DFT results

## perovskite (CaTiO₃)_8 containing 2 substitutional Pb at Ca positions, single quasirandom supercell, fully relaxed at zero pressure, P42mc phase, pseudocubic lattice parameters a ≤ b ≤ c
PBEsol on r2SCAN+rVV10 geometries results
remark: not checked against measurements
average Born effective charge of Ti along the a axis: 6.65 e
mean Born charge of titanium in the b direction: 6.65 e
avg. Ti Born effective charge (BEC, cc component): 5.77 e
average Born effective charge of O along the a axis: -3.15 e
mean Born charge of oxygen in the b direction: -3.15 e
avg. O Born effective charge (BEC, cc component): -2.88 e

## rutile-structured TiO₂ with Ti-site co-substitution of 2 Ga and 1 W per 16-f.u. supercell, lowest-energy configuration found, zero stress, Fmm2, ideal rutile axes a ≤ b
PBEsol on r2SCAN+rVV10 geometries results
remark: not checked against measurements
average Born effective charge of Ti along the a axis: 5.98 e
mean Born charge of titanium in the b direction: 5.98 e
avg. Ti Born effective charge (BEC, cc component): 7.43 e
average Born effective charge of Ga along the a axis: 3.99 e
mean Born charge of gallium in the b direction: 3.99 e
avg. Ga Born effective charge (BEC, cc component): 3.93 e